Q: What does r2SCAN give for Zr4PdAg [P4/mmm]?
A: The heat of formation is -0.3 eV/atom.

Task: estimate the PBEsol result for ordered Ga0.5Al0.5N [Cm].
Answer: heat of formation -1.1 eV/atom

Q: What does PBEsol give for YTiCu3Pd3 [Pm]?
A: The heat of formation is -0.4 eV/atom.

Task: estimate the HSE06 result for Na2ThAg2Se4 [C2/m].
Answer: heat of formation -1.2 eV/atom

Task: estimate the r2SCAN-L result for Rh2ZnSn4 [R-3m] (remark: doubtful: it includes the strain energy of another functional's geometry).
Answer: heat of formation -0.3 eV/atom

Task: estimate the LDA result for ilmenite-type ZnSnO3 [R-3] (remark: doubtful: it includes the strain energy of another functional's geometry).
Answer: heat of formation -1.7 eV/atom

Q: What does WC give for BaMgLaBiO5 [Imm2]?
A: The heat of formation is -2.7 eV/atom.

Q: What does PBEsol give for Mg5ZnGa6 [Immm]?
A: The heat of formation is -0.1 eV/atom.